Simulation summary

| Formula | Symmetry | System | Method | Remark | Result |
|---|---|---|---|---|---|
| hafnium(IV) sulfide | No. 164 | 1T, (0001)[2-1-10] shear, other stresses relaxed | r²SCAN+rVV10 | the indices depend on the axes' setting, which may be turned 180° about c from the usual one | G (small strain) 10.3 GPa |
| Ni adatom on freestanding monolayer 2H-WS2 under 4% biaxial tensile strain | - | - | rev-vdW-DF2 | not checked against measurements | neutral-state formation energy with face-centred cubic nickel as the reference phase 1.56 eV |
| bare Pt(111) surface | - | ordered monolayer of the carboxylic acid C7HF5O2 (R-COOH → RCOO* + ½ H2, R = pentafluorophenyl) | r²SCAN+rVV10 on rev-vdW-DF2 geometries | this kind of calculation missed its lab check | packing density with the lowest energy per molecule among 3, 3.75 and 4.28 4.28 molecules/nm² |
| fifth transition state in the aqueous cleavage of the Si-O bond of Si(NH2)3-OSiH3 (a cluster model of silicon oxynitride) by HF with HCl | - | 3 further explicit waters, etchant at 1 mol/L, its parts already together, associative path; at this point: Si-O breaks | B3LYP-D4/C-PCM | - | interatomic distance r(Si-O) for the bond to the departing group 2.357 Å; absolute value of the imaginary frequency 69 cm⁻¹ |
| MgZnSe₂ | P4̄m2, No. 115 | K substitutional on Zn, alloy with an ordered atomic arrangement | r²SCAN+rVV10 with HSE06 band edges + a polaron self-interaction correction | such peaks were too low in GaN; this method missed its lab check on levels | peak emission energy Eem for electron capture at charge 0 (if radiative) 1.62 eV |
| Si(100)-(2×1) with two Cl atoms per dimer, one at each end | - | C atom (in C2H2; bonded to H and C, and to Si of the surface) of reacted C2H2 (turned into C2H2Cl (with Cl from the slab, on Si)), adsorbate coverage of 0.85 per nm² | HSE06 ΔSCF on r²SCAN+rVV10 geometries | not checked against measurements; other products may be lower | ΔBE(C 1s) vs. C bonded to H and C in C2H2(g) -2.16 eV |
| indium aluminum phosphide InAlP2 | No. 115 | Ir_Al | r²SCAN with HSE06 band edges | a lower state may be missing; such peaks were too low in GaN | vertical emission energy for radiative hole capture by the -1 state 1.15 eV |
| α-quartz SiO2 | P3221 | interstitial F, net spin 1 μB at charge 0 and 0 μB at charge -1 | HSE06 | such values missed their lab check | free-to-bound emission linewidth at 0 K (electron capture in charge state 0) 0.68 eV; 0 K emission peak width (FWHM) for capture of a VBM hole by the -1 charge state 0.52 eV |
| copper | No. 225 | Co-P complex formed by replacing two Cu atoms with one Co and one P, 108-site supercell, pair separation 3.59 Å, lattice-site separation 3.57 Å, 4 common host neighbors | r2SCAN | this method missed its lab check on indium's pairs in Cu and Ag; a lower filling of the d orbitals may be missing | binding energy of the complex (positive if association is favoured) -0.043 eV |
| non-crystalline HfO2 bearing 6.7 OH nm⁻², then with Cl in place of OH at 3.3 nm⁻² | - | recoil ejection of HfCl from the surface, HfCl (bridging ligands included) kicked normal to and out of the surface, 5 Hf-O, 1 Hf-Cl and 1 Cl-Hf bonds to the surface, Hf lying 3.39 Å below the top atom, 1.19 nm² lateral cell, 0 K | r²SCAN+rVV10 on r²SCAN geometries | not checked against measurements; a learned potential made the glass | neutral HfCl removal energy at frozen geometry 21.45 eV |
| amorphous multicomponent oxide with In, Ga and Zn cations in a mole ratio of 2:1:1 | - | O atom (bonded to 1 In and 2 Ga; 2.68 Å from the defect) at an O vacancy holding one H (charge -1; as H on metal; the missing O was bonded to 3 In and 1 Zn; nearest metals In at 1.8 Å, In at 2.1 Å, Zn at 2.2 Å, In at 2.3 Å and Ga at 3.2 Å) | r2SCAN | not checked against measurements; a learned potential made the glass; it may ionize in a larger cell; metals trap two of the electrons, and in HSE06 such forms are almost never as stable as charge +1; without the cell's charged background, about 0.2 eV higher per unit of positive charge; with the core hole its sign may differ | initial-state ΔBE(O 1s) vs. the O mean in the defect-free film 0.14 eV; change in the atom's initial-state O 1s binding energy on introducing the defect -0.04 eV |
| AlN(11-20), otherwise clean | - | reaction C2H5* + H* → C2H6(g) (recombinative desorption) at two bonded surface atoms (Al-C2H5 and N-H), calculated in a cell of 1.07 square nanometers | r²SCAN+rVV10 | its k-points omit Γ, so the gap may be too wide | calculated E_LUMO − E_HOMO of the thin slab before the step (surface states counted) 3.28 eV; calculated transition-state bandgap of the thin slab with surface states included 3.74 eV; calculated final-state band gap Eg of the thin slab (with surface states, without any gas-phase product) 4.03 eV |